According to r²SCAN, BaMg₂Cu₂ (I4/mmm) has a lattice constant a of 4.401 Å, a lattice constant c of 12.18 Å, a density of 4.408 g/cm³, a mean distance to the nearest neighbour of 2.845 Å, a shortest distance from Ba to its first shell of neighbours of 3.377 Å and a longest distance from Ba to its first shell of neighbours of 3.756 Å.